HISS predicts that InO in I4/mmm has a volume of 17.8 Å³ per atom.

HISS predicts that CsSn₂F₅ in I4/mmm has a computed smallest direct gap of 4.402 eV.